First-principles data

Compound	Space group	System	Theory	Remark	Result
BiSbSe3	-	atomically thin sheet, +1.5% biaxial strain in its plane	PET-OMAD-S+D3(BJ) (machine-learned potential)	-	strain energy per atom 2.626 meV atom⁻¹; mean in-plane stress (σ_xx + σ_yy)/2 (negative in compression) 0.981 N/m
HfSeO5	Pnma	-	r2SCAN	doubtful: it includes the strain energy of another functional's geometry	heat of formation -1.9 eV/atom
NiVP2O8	P21/m	-	PBE+U	-	maximum local spin moment 1.820 μ_B
Sn5C4Ge	R3m	at 5 GPa	AM05	-	electronic density of states near the Fermi level (within about 0.2 eV) 0.170 states/eV per atom
SiBr3	C2/m	+1.12% shear strain between [100] and [010]	CHGNet 0.3.0+D3(BJ) (machine-learned potential)	without LO-TO splitting	highest Γ-point phonon frequency 433 1/cm
Ga3As2Sb	P3m1	-	PBE+D3(BJ)	-	volume per atom 25 A^3/atom
γ-AlH3	-	-	PBEsol	-	maximum first-shell bond length around hydrogen 1.765 Å
HfSnS2Se2	P2/m	+1.5% biaxial strain in the (100) plane	PBE+D3(BJ)	-	lowest optical phonon frequency at Γ (imaginary shown as negative) 43.79 1/cm